Task: estimate the G0W0@ωB97X-D3(BJ)//ωB97X-D3(BJ) result for gaseous ZnMe(hfac) (name: (hexafluoroacetylacetonato)(methyl)zinc) (remark: not checked against measurements).
Answer: ionisation energy of occupied level 20, counted from the highest, degenerate levels grouped 18.9 eV, ionisation energy of occupied level 21, counted from the highest, degenerate levels grouped 19.0 eV, ionisation energy of occupied level 22, counted from the highest, degenerate levels grouped 20.7 eV, ionisation energy of occupied level 23, counted from the highest, degenerate levels grouped 21.3 eV, ionisation energy of occupied level 24, counted from the highest, degenerate levels grouped 22.0 eV and ionisation energy of occupied level 25, counted from the highest, degenerate levels grouped 22.4 eV

Task: estimate the G0W0@ωB97X-D3(BJ)//ωB97X-D3(BJ) result for gaseous Mg(OH)(hfac) (name: (hexafluoroacetylacetonato)(hydroxo)magnesium) (remark: not checked against measurements).
Answer: ionisation energy of occupied level 20, counted from the highest, degenerate levels grouped 24.2 eV, ionisation energy of occupied level 21, counted from the highest, degenerate levels grouped 25.1 eV, ionisation energy of occupied level 22, counted from the highest, degenerate levels grouped 26.1 eV, ionisation energy of occupied level 23, counted from the highest, degenerate levels grouped 29.2 eV, ionisation energy of occupied level 24, counted from the highest, degenerate levels grouped 33.3 eV and ionisation energy of occupied level 25, counted from the highest, degenerate levels grouped 38.6 eV

Task: estimate the G0W0@ωB97X-D3(BJ)//ωB97X-D3(BJ) result for gaseous AlF3(py) (name: trifluoro(pyridine)aluminium) (remark: not checked against measurements).
Answer: ionisation energy of occupied level 20, counted from the highest, degenerate levels grouped 30.9 eV and ionisation energy of occupied level 21, counted from the highest, degenerate levels grouped 35.2 eV

Task: estimate the G0W0@ωB97X-D3(BJ)//ωB97X-D3(BJ) result for gaseous Zn(OH)(iPr-amd) (name: (N,N'-diisopropylacetamidinato)(hydroxo)zinc) (remark: not checked against measurements).
Answer: ionisation energy of occupied level 20, counted from the highest, degenerate levels grouped 16.4 eV, ionisation energy of occupied level 21, counted from the highest, degenerate levels grouped 16.9 eV, ionisation energy of occupied level 22, counted from the highest, degenerate levels grouped 17.0 eV, ionisation energy of occupied level 23, counted from the highest, degenerate levels grouped 17.6 eV, ionisation energy of occupied level 24, counted from the highest, degenerate levels grouped 18.9 eV and ionisation energy of occupied level 25, counted from the highest, degenerate levels grouped 20.3 eV

Task: estimate the G0W0@ωB97X-D3(BJ)//ωB97X-D3(BJ) result for gaseous InCl2(OPh) (name: dichloro(phenoxo)indium) (remark: not checked against measurements).
Answer: ionisation energy of occupied level 20, counted from the highest, degenerate levels grouped 26.0 eV, ionisation energy of occupied level 21, counted from the highest, degenerate levels grouped 26.3 eV, ionisation energy of occupied level 22, counted from the highest, degenerate levels grouped 26.5 eV, ionisation energy of occupied level 23, counted from the highest, degenerate levels grouped 26.6 eV and ionisation energy of occupied level 24, counted from the highest, degenerate levels grouped 31.2 eV